Computed values

With DFT (r2SCAN), we obtain for Sr2AgGa3Ge4 (C222) a lattice parameter c of 10.19 Å.

With SCAN+rVV10, we obtain for a neutral Pd-on-Pt antisite (4-fold site) in Ca2Pt3PdSi4 (C222) (30-atom cell) an electronic density of states near the Fermi level (within about 0.4 eV) of 0.396 states/eV per atom.

Calculations on the point defect Zr_Ti× in ordered Zr₀.₅Ti₀.₅Te₂ (No. 10) (calculated in a cell of 24 atoms) with TM yield an electronic density of states near the Fermi level (within about 0.4 eV) of 0.407 states/eV per atom.

With DFT (r2SCAN), we obtain for the point defect Fe_Hf× (next to 7 Co and 1 Fe) in intermetallic Hf₃FeCo₂ (No. 164) (calculated in a cell of 36 atoms) a mean outward NN displacement Δr around the defect of -0.046 Å and a max. displacement of host atoms of 0.067 Å.

Calculations on the (010) surface of titanium ruthenium oxide (TiRuO₃) (No. 11) (film 11.0 angstroms in thickness) with SOGGA yield a VBM depth below vacuum of 4.0 eV.

With SOGGA, we obtain for the (100) surface of intermetallic Zr₂Ni₂Sn (No. 136) (film 10.5 angstroms in thickness) (remark: doubtful: it includes the strain energy of another functional's geometry) an E_surf of 2.2 J m⁻².

Calculations on the (110) surface of Heusler GaMnCo₂ (film 6.0 angstroms in thickness) with rSCAN (remark: doubtful: it includes the strain energy of another functional's geometry) yield an E_surf of 2.2 J m⁻².

With DFT (r2SCAN), we obtain for Sc8Sn2SeS5 (Immm) an electronic density of states near the Fermi level (within about 0.4 eV) of 0.435 states/eV per atom and a mixing enthalpy with respect to Cmmm Sc₄SnSe₃ and Cmmm Sc₄SnS₃ of 16.71 meV atom⁻¹.